formula & theory & remark & result \\
\hline
amorphous Zr50La38Si12 oxide & r²SCAN+rVV10 & a learned potential made the glass & harmonic lattice specific heat CV at 100 K 0.180 J/g·K; harmonic lattice specific heat CV at 150 K 0.267 J/g·K; harmonic lattice specific heat CV at 200 K 0.332 J/g·K; harmonic lattice specific heat CV at 250 K 0.379 J/g·K; harmonic lattice specific heat CV at 300 K 0.413 J/g·K; harmonic lattice specific heat CV at 400 K 0.456 J/g·K \\
a-Zr64Pt23W8Cu5 & r²SCAN & a learned potential made the glass & mass per unit volume 9.909 g cm⁻³; average coordination number Z 12.28; mean bond distance 3.071 Å; ΔEf -0.425 eV atom⁻¹ \\